DFT results

K2NaAlP2 (Ibam), Hg substituting for Na, 10% Hg by DFT (r2SCAN) → net spin moment of the cell 1 μB, largest spin moment on one atom 0.188 μB
orthorhombic perovskite zinc metagermanate, substitutional B on the Ge site (BGe), on 1 of 8 sublattice sites by r²SCAN+D3(BJ) → net spin moment of the cell 1 μB, largest spin moment on one atom 0.409 μB
Si (silicon), Te substitutional (TeSi), on 1 of 54 sublattice sites by DFT (r2SCAN) (remark: doubtful: the moment doesn't fit the electron count, so bands are partly filled on this k-mesh) → net spin moment of the cell 1.313 μB, largest spin moment on one atom 0.045 μB
Ge1 O8 Si2 Sn1 (P2/m), neutral Si-site vacancy (VSi), 48-atom supercell by r²SCAN+rVV10 → net spin moment of the cell 4 μB, largest spin moment on one atom 0.680 μB
AuAsS4 (P-1), neutral Au-on-S antisite (site 3 of 4), 36-atom cell by rVV10 → net spin moment of the cell 1 μB, largest spin moment on one atom 0.163 μB
F1 O3 Se1 Y1 (P2₁/c), substitutional H on the O site (HO) (3-fold site), on 1 of 12 sublattice sites by DFT-LDA → net spin moment of the cell 1 μB, largest spin moment on one atom 0.549 μB
MgInBi (F-43m), neutral Mg interstitial, 24-atom cell by hybrid DFT (HSE06) (remark: doubtful) → net spin moment of the cell 0.250 μB, largest spin moment on one atom 0.010 μB
Cu1 Ga1 O3 S1 Sr2 (P4/nmm), substitutional Sn on the Ga site (SnGa), 25% Sn substitution by DFT (PBEsol) (remark: doubtful) → net spin moment of the cell 0.250 μB, largest spin moment on one atom 0.032 μB
O6 Sr2 Ti1 Zr1 (C2/m), neutral Sr-site vacancy (VSr), 30-atom supercell by DFT (PBEsol) (remark: doubtful: the moment doesn't fit the electron count, so bands are partly filled on this k-mesh) → net spin moment of the cell 1.585 μB, largest spin moment on one atom 0.174 μB
ZrI₂ (zirconium diiodide), neutral I-site vacancy (VI) (site 1 of 2) in a sheet, 36-atom supercell by DFT-LDA → net spin moment of the cell 1 μB, largest spin moment on one atom 0.335 μB
Cd1 Hg4 Te5 (I4̄), substitutional Sb on the Te site (SbTe) (next to 4 Hg), on 1 of 15 sublattice sites by HSE12 (remark: doubtful) → net spin moment of the cell 3 μB
tetragonal YNbO4 (I41/a), Te substituting for Nb, 1 in 10 by DFT (PBEsol) → net spin moment of the cell 1 μB, largest spin moment on one atom 0.158 μB
Cd6 Mg1 Se3 Te4 (R3m), substitutional Bi on the Cd site (BiCd) (site 5 of 6), on 1 of 18 sublattice sites by r²SCAN+D4 → net spin moment of the cell 0.999 μB, largest spin moment on one atom 0.384 μB
As1 H6 N1 O4 (I4̄2d), substitutional C on the N site (CN), on 1 of 4 sublattice sites by DFT (r2SCAN) → net spin moment of the cell 1 μB
Fr3FeF6 (Fm-3m), Mg substituting for Fe, 1 in 4 by DFT (PBEsol) → net spin moment of the cell 14 μB, largest spin moment on one atom 3.757 μB
Br1 Ca1 H1 S1 (P6₃mc), substitutional Se on the Br site (SeBr), on 1 of 18 sublattice sites by r²SCAN+D4 → net spin moment of the cell 1 μB, largest spin moment on one atom 0.687 μB